Computed values

compound	space group	system	functional	remark	result
the aqueous reaction SiF2(CH3)(OSiH3) + HF → SiF3(CH3) + SiH3(OH)	-	undissociated molecules at 1 mol/L in pure water, no explicit solvent	ωB97M-V/SMD//B3LYP-D4	checked against only a few measurements; the continuum hydrates HF too weakly	free energy of reaction ΔGr (T = 25 °C) -22.4 kJ/mol; electronic reaction energy -18.8 kJ/mol
gaseous Ru(acac)2I	-	acac: acetylacetonate	ωB97X-D3(BJ)	-	molecular dipole moment 2.47 D
protolytic elimination of HF from MoF₅ + CH₃OH to form Mo(CH₃O)F₄ in the gas phase	-	-	transition-state theory with Eckart tunneling on r²SCAN-D4//ωB97X-D3(BJ)	the same calculation in ωB97M-V missed its lab check on rates; overstated, as the saddle lies below the reactants	common logarithm of the high-pressure limiting rate coefficient in cm³ molecule⁻¹ s⁻¹ at 100 °C -10.4; common logarithm of the high-pressure limiting rate coefficient in cm³ molecule⁻¹ s⁻¹ at 200 °C -11.2; common logarithm of the high-pressure limiting rate coefficient in cm³ molecule⁻¹ s⁻¹ at 300 °C -11.8; common logarithm of the high-pressure limiting rate coefficient in cm³ molecule⁻¹ s⁻¹ at 400 °C -12.1
amorphous indium gallium zinc oxide with an atomic ratio of In:Ga:Zn = 4:1:1	-	O atom (bonded to 3 In and 1 Ga; 3.34 Å from the defect) at interstitial H (charge -1; as a hydroxyl; nearest metals In at 2.6 Å, In at 2.7 Å, In at 2.7 Å, In at 3.0 Å and In at 3.1 Å)	r²SCAN	not checked against measurements; a learned potential made the glass; it may ionize in a larger cell; metals trap two of the electrons, and in HSE06 such forms are almost never as stable as charge +1; without the cell's charged background, about 0.2 eV higher per unit of positive charge; with the core hole its sign may differ	initial-state oxygen 1s core-electron binding energy minus its mean value in the film without defects -0.07 eV; initial-state O 1s core-level binding energy shift relative to the same atom in the defect-free structure 0.04 eV
(111)-oriented germanium in which every top surface atom carries one H atom	-	etch step (*Ge)SiHCl2 → *GeH + SiCl2(g) (SiCl2 leaving), cell area 1.25 nm²	HSE06-D3(BJ)//r²SCAN+rVV10	its k-points omit Γ, so the gap may be too wide	theoretical thin-slab energy gap before the reaction step, taking surface states into account 1.82 eV; HOMO level of the slab before the etch step (E_vac = 0) -5.11 eV; slab LUMO energy vs. vacuum before the reaction step -3.29 eV; theoretical thin-slab bandgap (transition state, surface states included) 1.69 eV; theoretical electronic band gap of the thin slab model at the end of the step, including surface states, with any evolved gas removed 1.82 eV; highest occupied energy level of the slab relative to vacuum after the reaction step and removal of any gaseous product -4.87 eV
gadolinium-doped Hf₀.₇₅Zr₀.₂₅O₂ in the polar Pca2_1 phase, Gd on 12.5% of cation sites with compensating V_O on 3.12% of O sites	-	zero external stress, one Hf₂₁Zr₇Gd₄O₆₂ SQS supercell, one domain, index 1 for the long axis and 3 for the polar axis, pointing along P relative to fluorite	r²SCAN	not checked against measurements	piezoelectric coefficient e33 -0.73 C/m2; piezoelectric coefficient e31 -0.59 C/m2; piezoelectric coefficient e32 -1.09 C/m2; piezoelectric coefficient e15 0.10 C/m2; piezoelectric coefficient e24 0.65 C/m2
amorphous indium gallium zinc oxide with an atomic ratio of In:Ga:Zn = 1:3:2	-	O atom (bonded to 2 Ga and 1 Zn; 2.94 Å from the defect) at an O vacancy with one H 3.9 Å away (charge -1; as H on metal; the missing O was bonded to 2 Ga and 1 Zn; the metals nearest to the vacant site are Zn at 1.2 Å, Ga at 1.8 Å, Ga at 2.2 Å, Zn at 3.1 Å and Zn at 3.6 Å)	HSE06 on r²SCAN geometries	such values missed their lab check; a learned potential made the glass; metals trap two of the electrons, and in HSE06 such forms are almost never as stable as charge +1; includes a lasting rearrangement of the glass	¹⁷O NMR quadrupolar coupling parameter C_Q 4.46 MHz
4H-SiC	-	Ag at the Si position (AgSi), 4H structure, defect on Si_h with net charge -1 and 2 unpaired electrons	GGA-PBEsol	rough, as its electronic state depends on the k-points; the force constants are rough; sensitive to a small gap between the defect's levels	minimum principal value of the onsite force-constant tensor Φii of the silver atom 10.5 eV/Å²; Ag self-force constant in the principal direction of intermediate stiffness 11.5 eV/Å²; largest eigenvalue of the on-site force-constant matrix of Ag 13.4 eV/Å²
combined attack of H₃PO₄ and H₃O⁺ on a Si(OSiH₃)₂F-OSiH₃ cluster representing SiO₂ with Si–O bond rupture in aqueous medium	-	extra explicit H2O: 3, etchant: 1 mol/L, preassociated, mechanism: associative	LC-ωPBE-D3(BJ)/SMD//B3LYP-D4	this method missed its lab check	ΔG‡ at 25 °C (maximum rise in G from the reactants or any prior minimum) 66.3 kJ/mol; log10 of the per-bond transition state theory rate in s⁻¹ at 25 °C with 1 M preformed etchant complex 1.2
As₂Se₃ (amorphous)	-	reaction As-Se + HF → As-F + H-Se of one molecule with one As-Se bond, representative scissile bond of 2.4 Å, attacked As center 3-fold coordinated by Se, departing Se 2-fold by As with a bond angle of 100°	r²SCAN+rVV10	this method missed its lab check on reaction energies; a learned potential made the glass	reaction energy ΔE referenced to the isolated molecule and the bare glass, negative if favorable 0.40 eV
hexagonal BN	-	Al-vacancy pair (AlB–VN), at the measured lattice, charge 0, spin 1/2, about C2 symmetry, nucleus: N with 2 B at 1.41 to 1.43 Å and 1 Al at 1.79 Å, 2.9 Å from the atom with the most spin, mean of 2 alike	PBEsol on HSE06 geometries	-	¹⁴N isotropic hyperfine coupling constant 2.57 MHz; nitrogen-14 anisotropic hyperfine parameter (A∥ − a)/2 0.63 MHz; quadrupolar coupling constant CQ for nitrogen-14 -1.34 MHz; N↑ − N↓ in the atom's Voronoi cell 0.010 electrons
amorphous indium gallium zinc oxide with an atomic ratio of In:Ga:Zn = 3:2:1	-	Ga atom (with a share of the trapped electrons; neighbours O at 1.94, 2.00, 2.05 and 2.10 Å; nearest metal In at 2.64 Å; 1.66 Å from the defect) at an O vacancy with one H 2.9 Å away (charge -1; as H on metal; the missing O was bonded to 1 In, 1 Ga and 2 Zn; the metals nearest to the vacant site are Ga at 1.7 Å, In at 1.9 Å, Zn at 2.2 Å, Zn at 2.3 Å and In at 3.6 Å)	r²SCAN	such values missed their lab check; a learned potential made the glass; it may ionize in a larger cell; metals trap two of the electrons, and in HSE06 such forms are almost never as stable as charge +1	⁷¹Ga quadrupole coupling constant (C_Q) -11.7 MHz; asymmetry parameter of the nuclear quadrupole interaction 0.41
6-atom molybdenum nucleus on the surface of monolayer MoTe₂	-	-	r²SCAN+rVV10	this method missed its lab check; reactions weren't searched for, so a lower one may exist	relative energy of the surface-bond-cleaving geometry versus the lowest-lying intact geometry -10.78 eV
the reaction HCOOH* → HCO* + OH* on Rh(211) precovered with 1.7 hfac per nm²	-	1.78 nm² cell, hfac: hexafluoroacetylacetonate	harmonic transition-state theory on rev-vdW-DF2	this method missed its lab check on clean surfaces' barriers; the layer has a lower arrangement that the search missed; the search may have missed a lower arrangement of the layer	log10 of the rate constant of the forward reaction in s⁻¹ at 200 °C 4.8; log10 of the rate constant of the forward reaction in s⁻¹ at 300 °C 6.1; log10 of the rate constant of the forward reaction in s⁻¹ at 400 °C 7.1; lg(k_rev/s⁻¹) at 300 °C, site-normalised, unit coverages 1.3
cubic Ni₃Si	#221	solute Fe atoms, chemical potentials bounded by the elemental phases or spontaneous vacancy formation, competing compounds not considered	optB86b-vdW on r²SCAN geometries	not checked against measurements	Q_int (equilibrium, Ni-rich, from the most stable site) 4.05 eV; Q_int (equilibrium, Si-rich, from the most stable site) 4.16 eV
ZnSnO₃ (amorphous)	-	reaction Zn-O + H2 → Zn-H + H-O of one molecule with one Zn-O bond, for cleavage of one typical Zn–O bond of length 2.06 Å, Zn center bound to 5 O, departing O bound to 2 Sn and 2 Zn, angles at O of 104°, 109° and 110° to the bond	r²SCAN+rVV10	a learned potential made the glass; reducing the cations instead may be far more favourable; the attacked bond doesn't fully break	ZPE(products) − ZPE(free reactant molecule) − ZPE(empty glass) 0.23 eV